Within DFT-r2SCAN, Sc2Cr3Ge4 (P21/c, monoclinic) is found to have a DOS(E_F) of 0.50 per eV per atom.
Within r2SCAN+rVV10, C12H12N4 (P21/c, monoclinic) is found to have a C 2p orbital occupancy per atom of 2.7, a centroid of the occupied C 2p PDOS (E_VBM = 0) of -5.02 eV, a H 1s orbital occupancy per atom of 0.7, a centroid of the occupied H 1s PDOS (E_VBM = 0) of -4.98 eV, a N 2p orbital occupancy per atom of 3.3 and a centroid of the occupied N 2p PDOS (E_VBM = 0) of -3.69 eV.
Within r2SCAN+rVV10, PbGdAgTe3 (P21/m, monoclinic) is found to have an energy above hull (E_hull) of 18 meV per atom, a cohesion energy of 3.86 eV/atom, a ρ of 7.63 g/cc and a DFT+SOC formation energy of -0.813 eV/atom.
Ba2Pd6AsP (R-3m, rhombohedral) was studied in DFT-r2SCAN (remark: metallic, and in good metals electrons carry most of the heat), where its B/G equals 3.42, its speed of sound (longitudinal) equals 4.08 km s⁻¹, its transverse elastic wave velocity v_t equals 1.87 km s⁻¹, its average acoustic velocity equals 2.11 km s⁻¹, its Θ_D equals 227 K and its κ_ph,min equals 0.57 W/m·K.